Task: estimate the GGA-PBEsol result for the thallium tantalum oxide TlTaO4 (P2/c, monoclinic).
Answer: θD from elastic constants 329.0 K

Task: estimate the MACE-MPA-0 (machine-learned potential) result for Ga5N2P2As (Imm2, orthorhombic).
Answer: θD from elastic constants 369.4 K

Task: estimate the PET-OMat-S (machine-learned potential) result for TaCo (Immm).
Answer: θD from elastic constants 302.3 K

Task: estimate the WC result for LaSH (P-6m2, hexagonal).
Answer: θD from elastic constants 403.6 K

Q: What does PET-OMat-S (machine-learned potential) give for L12 TiNi3?
A: The θD from elastic constants is 499.0 K.

Q: What does GGA-PBEsol give for Li3BrI2 (Imm2)?
A: The θD from elastic constants is 135.9 K.

Task: estimate the r²SCAN result for AgAu3Al4O8 (R-3m).
Answer: θD from elastic constants 442.7 K

Task: estimate the PET-OMat-S (machine-learned potential) result for Mg2ZnAl (Amm2).
Answer: θD from elastic constants 317.1 K

Q: What does r²SCAN give for the Ta-Ir compound TaIr5 (C2/m, monoclinic)?
A: The θD from elastic constants is 416.0 K.

Q: What does MACE-MPA-0 (machine-learned potential) give for RbNa2Bi (Pmmn)?
A: The θD from elastic constants is 139.3 K.

Q: What does GGA-PBEsol give for Nb2GaC (R-3m)?
A: The θD from elastic constants is 450.1 K.

Q: What does r²SCAN give for the yttrium scandium gallium nitride YSc4GaN6 (P3m1, trigonal)?
A: The θD from elastic constants is 723.5 K.

Q: What does r²SCAN give for HfV4Mo (Cmmm)?
A: The θD from elastic constants is 357.8 K.

Task: estimate the GGA-PBEsol result for Mg2AlTaO6 (R3).
Answer: θD from elastic constants 661.6 K

Task: estimate the PET-MAD-S 1.6 (machine-learned potential) result for GeSi4C4Sn (Cm, monoclinic).
Answer: θD from elastic constants 719.4 K

Task: estimate the GGA-PBEsol result for the strontium magnesium selenide Sr2MgSe3 (P-3m1, trigonal).
Answer: θD from elastic constants 277.2 K